Calculated properties

Task: estimate the vdW-DF3-opt2 result for C6F8O4 in P-1 (under 6 GPa pressure).
Answer: average volume per atom 9.5 Å³ per atom

Task: estimate the PET-OMat-S (machine-learned potential) result for Fe3CoTa4 in P4/mmm.
Answer: C44 64.88 GPa, polycrystalline Poisson's ratio ν (Hill average) 0.365, aggregate compressional wave velocity VP 4.612 km s⁻¹, transverse elastic wave velocity in the polycrystal 2.129 km s⁻¹ and Debye characteristic temperature from elastic data 293.4 K

Task: estimate the PET-MAD-S 1.6 (machine-learned potential) result for TlGaF6 in R-3.
Answer: VRH shear modulus G 25.26 GPa, Hill-averaged Young's modulus 60.58 GPa, C11 59.90 GPa, C12 0.64 GPa, C13 31.34 GPa and C33 85.06 GPa

Task: estimate the r2SCAN meta-GGA result for Hf2RuAl3 in P63/mmc (+3.6% uniaxial strain along [11-20]).
Answer: a 5.243 angstrom, lattice constant c 8.381 angstrom, density 8.779 g/cc, mean nearest-neighbour distance 2.710 angstrom, shortest Ru–neighbor distance in the first coordination shell 2.579 angstrom and longest Ru–X distance (X = first-shell neighbor) 2.604 angstrom

Q: What does B3PW91 give for Ga3AlPAs3 in P3m1 (+2% biaxial strain in the (10-10) plane, other dimensions held)?
A: The calculated bandgap energy is 1.78 eV.

Q: What does rev-vdW-DF2 give for IrPtGeSi in Pm?
A: The average volume per atom is 15.6 Å³ per atom.

Q: What does r2SCAN meta-GGA give for CoVGe in Pnma (+2% biaxial strain in (100), no Poisson relaxation)?
A: The near-Fermi-level density of states (DOS, window half-width ≈ 0.4 eV) is 0.872 states/eV per atom and the average in-plane normal stress (+ tensile, − compressive) is 9.014 GPa.

Task: estimate the MACE-MPA-0 (machine-learned potential) result for BiRuBa2O6 in Fm-3m (remark: not the ground state).
Answer: aggregate compressional wave velocity VP 5.129 km s⁻¹, transverse elastic wave velocity in the polycrystal 2.585 km s⁻¹ and Debye characteristic temperature from elastic data 343.6 K

Q: What does DFT (PBEsol) give for β-TaNO in P21/c (at 20 GPa) (remark: doubtful)?
A: The direction-averaged hole mass mh (harmonic mean) is 1.240 m_e.

Q: What does MACE-MPA-0 (machine-learned potential) give for Pd5ScAs in P4/mmm?
A: The VRH shear modulus G is 53.97 GPa, the Hill-averaged Young's modulus is 143.2 GPa, the C11 is 188.0 GPa, the C12 is 110.2 GPa, the C13 is 108.1 GPa and the C33 is 212.5 GPa.

Task: estimate the DFT (PBEsol) result for GaCd2LiSe3S in Cc.
Answer: electron effective mass m* 0.14 m_e

Q: What does DFT (PBEsol) give for Rb2ZnS2 in Ibam?
A: The enthalpy of formation is -1.08 eV atom⁻¹.

Task: estimate the r²SCAN+D3(BJ) result for Xe in Fmmm.
Answer: average volume per atom 68.2 Å³ per atom

Task: estimate the PET-OMat-S (machine-learned potential) result for ordered In0.5Ga0.5N in P-3m1.
Answer: average volume per atom 13.5 Å³ per atom

Q: What does DFT-LDA give for C6H10INO2 in P-1 (remark: doubtful: it includes the strain energy of another functional's geometry)?
A: The enthalpy of formation is -0.48 eV atom⁻¹.

Task: estimate the r2SCAN meta-GGA result for cubic SnK2Br6 in Fm-3m (remark: doubtful).
Answer: direction-averaged hole mass mh (harmonic mean) 1.132 m_e